DFT results

Pb2BiNbO6 (R3, no. 146)
functional: optB88-vdW
remark: doubtful: it includes the strain energy of another functional's geometry
ΔEf: -1.92 eV/atom

Fe6BSi2 (P-62m, no. 189), +1.5% biaxial strain parallel to (0001)
functional: HSE06
net magnetic moment μ: 1.62 μB per atom

WTa2S2Te4 (P3m1, no. 156)
functional: r2SCAN+D3(BJ)
volume: 24.3 A^3/atom

C34H44 (P-1), at 1.5 GPa
functional: HISS
calculated band gap: 2.25 eV

Hf6Co4Si3Ge3 (Amm2, no. 38)
functional: BEEF-vdW
remark: doubtful: it includes the strain energy of another functional's geometry
ΔEf: -0.70 eV/atom

Nb3S2Te4 (P3m1, no. 156), external pressure of 4.5 GPa
functional: MS-B86bl
DOS within ~0.2 eV of EF: 0.988 states/eV per atom

La2Se2HF (P-6m2, no. 187)
functional: PET-MAD-S 1.6+D3(BJ) (machine-learned potential)
ΔEf: -2.58 eV/atom

Hf3SSeTe4 (P3m1, no. 156)
functional: LDA
DOS within ~0.2 eV of EF: 0.214 states/eV per atom

Fe7Co (I4/mmm, no. 139)
functional: HSE06
net magnetic moment μ: 2.63 μB per atom

Zr2Sn3S2Se8 (P3m1)
functional: rev-vdW-DF2
calculated band gap: 0.37 eV

Zr4HgC2Bi (P-6m2, no. 187)
functional: r²SCAN
volume: 18.4 A^3/atom

VSnO4 (I41md, no. 109), parallel spin configuration
functional: LDA
remark: doubtful: the cell isn't fully relaxed
volume: 10.8 A^3/atom